Computed values

Compound	Space group	System	experimental value	Functional	Result
PbCd2STe2	Imm2	+1% biaxial strain in the (001) plane	-	HSE	volume 35.5 Å3/atom
Sn3Mg2Se2Te3	Immm	-1.5% biaxial strain in the (001) plane	-	HSE	theoretical E_g 0.48 eV
nickel oxide	R-3m	-	ordered moment 1.8 μB (NaCl type, rhombohedrally distorted, for Ni); NiO (rocksalt, Fm-3m): hole mass 6 m_e	PBEsol+U	direction-averaged hole mass m_h (harmonic mean) 0.919 m_0; maximum spin magnetic moment on a single atom 1.717 μB
MoPtGa	Cmmm	-	-	PBEsol+DMFT	theoretical E_g 0.00 eV
magnesium silicide	Fm-3m	+2.4% uniaxial strain along [111]	-	PET-MAD-S 1.6 (machine-learned potential)	lowest zone-center optical phonon frequency (negative if imaginary) 252.9 cm-1
magnesium iron hydride	Fm-3m	-	-	GGA-PBEsol	lowest zone-center optical phonon frequency (negative if imaginary) 222.1 cm-1
Rh3AgCu4	Cm	-	-	SOGGA	density of states N(E) averaged over approximately E_F ± 0.2 eV 1.179 states/eV per atom
B19 VPt	Pmma	-	-	TM	density of states N(E) averaged over approximately E_F ± 0.2 eV 0.994 states/eV per atom; mean Fermi speed 3.154 10⁵ m/s